{"formula": "trigonal Ca₃Ga₃Si₂TaO₁₄", "sg": "P321", "case": "sulfur atom occupying an oxygen lattice site (SO) (next to 1 Ga and 1 Ta), 1 of 28 replaced", "xc": "DD-r2SCANH", "computed width of the largest electronic gap close to E_F [eV]": 6.165, "computed gap between the highest occupied and lowest unoccupied levels [eV]": 6.165}
{"formula": "ZrTiMoPd", "sg": "F-43m", "case": "(110) surface, 4.5 Å film", "xc": "DFT-PBEsol", "work function Φ [eV]": 4.09}
{"formula": "monoclinic Pt₄Bi₃SbSe₄", "sg": "Cm", "xc": "BEEF-vdW", "E_f [eV atom⁻¹]": -0.32}
{"formula": "Ba2Pt6GeAs", "sg": "R-3m", "xc": "DFT-r2SCAN", "E_f [eV atom⁻¹]": -0.75}
{"formula": "rhombohedral Mg₂Pb₂SnS₅", "sg": "R3m", "xc": "DFT-PBEsol", "remark": "without LO-TO splitting", "highest Γ-point phonon frequency [cm⁻¹]": 315}
{"formula": "orthorhombic Zr₆IrCu₅", "sg": "Cmmm", "xc": "PET-OMat-S (machine-learned potential)", "E_f [eV atom⁻¹]": -0.27}
{"formula": "rhombohedral Ba₂BiTaO₆", "case": "molybdenum atom occupying a bismuth lattice site (MoBi), 1 of 4 replaced", "xc": "DFT-r2SCAN", "a-axis lattice constant [Å]": 6.015, "unit cell dimension c [Å]": 14.62, "average distance from the dopant site to its 6 nearest neighbors [Å]": 2.187, "relative change in volume per atom [%]": -3.202}
{"formula": "monoclinic Mg₂Cd₃Se₃Te₂", "sg": "Cm", "case": "neutral tellurium vacancy defect (VTe) (next to 1 Cd and 3 Mg), 30-atom cell, μ_i = μ_i(pure element)", "xc": "vdW-DF-C09", "remark": "doubtful: it includes the strain energy of another functional's geometry", "E_form [eV]": 2.69}
{"formula": "tetragonal Ca₂Au₂Zn", "sg": "P4/mbm", "xc": "DFT-HSE06", "density of states within about 0.2 eV of the Fermi energy [states/eV per atom]": 0.397}
{"formula": "monoclinic NbV₃O₁₀", "sg": "Pm", "xc": "r2SCAN+D3(BJ)", "E_f [eV atom⁻¹]": -2.54}
{"formula": "tetragonal TiIn₃", "sg": "I4/mmm", "case": "(100) slab, t_film = 8.3 Å", "xc": "HISS", "remark": "doubtful: it includes the strain energy of another functional's geometry", "γ_surf [J/m^2]": 1.15}
{"formula": "Ti2AgCu3", "sg": "P3m1", "case": "(11-20) surface, 6.7 Å film", "xc": "DFT-HSE06", "computed VBM–CBM gap [eV]": 0.00}
{"formula": "hexagonal La₂AsSb", "sg": "P6₃/mmc", "case": "(112̄0) slab, t_film = 11.0 Å", "xc": "DFT-HSE06", "E_vac − E_VBM [eV]": 3.58}
{"formula": "tetragonal CrPd₄", "sg": "I4/m", "case": "(110) slab, t_film = 12.9 Å", "xc": "MVS", "remark": "not the ground state", "magnetic moment per atom [μB per atom]": 0.71}
{"formula": "monoclinic SiS₂", "sg": "P2₁/c", "xc": "rVV10", "computed width of the largest electronic gap close to E_F [eV]": 2.899, "computed gap between the highest occupied and lowest unoccupied levels [eV]": 2.899}
{"formula": "monoclinic Y₃Sc₂InN₆", "sg": "P2/m", "xc": "DFT-r2SCAN", "a-axis lattice constant [Å]": 4.750, "length of lattice vector b [Å]": 4.722, "unit cell dimension c [Å]": 7.526}